harmonic transition-state theory on r2SCAN+rVV10//rev-vdW-DF2 gives the dissociation of adsorbed MoOCl4 into adsorbed MoCl4 and O on Si-precovered Mo(321) (5.4 Si atoms per nm²) (surface cell area 1.11 nm²) (remark: the same calculation in rev-vdW-DF2 missed its lab check on clean surfaces' barriers; the barrier may be too high, as the path starts above the reactants' lowest state; may be too fast, as any rise to the separated fragments isn't counted; further bonds break past the saddle) a log10 of the reaction probability per gas-surface collision at 300 °C of 0.0.
harmonic transition-state theory on rev-vdW-DF2 predicts that the reaction CH3OH* → CH3O* + H* on Ru(10-15) precovered with 1.2 DMPD per nm² (1.69 nm² cell, dmpd: 2,4-dimethylpentadienyl) (remark: this method missed its lab check on clean surfaces' barriers; any barrier to entering the layer is left out) has a log10 of the reactive uptake coefficient at 300 °C, excluding site blocking by the layer of 0.0.
harmonic transition-state theory on RPBE//rev-vdW-DF2 gives the reaction Ir(cod)(Cp)* → Ir(cod)* + (Cp)* on Ir(111) precovered with 1.2 (Cp) per nm² (1.61 nm² cell, cod: 1,5-cyclooctadiene) (remark: any barrier to entering the layer is left out; DFT didn't follow the whole path; may be too fast, as any rise to the separated fragments isn't counted) a log10 of the reactive uptake coefficient at 300 °C, excluding site blocking by the layer of -22.5.
harmonic transition-state theory on rev-vdW-DF2 gives the reaction SiH2I2* → SiH2I* + I* on Co/Si-terminated CoSi(100) precovered with 5.1 I per nm² (surface cell area 1.17 nm²) (remark: this method missed its lab check on clean surfaces' barriers; the layer rearranges into a higher form than its reference, and a lower one may exist; the search may have missed a lower arrangement of the layer; any barrier to entering the layer is left out; only an estimate, as no saddle converged) a log10 of the reactive uptake coefficient at 300 °C, excluding site blocking by the layer of -12.7.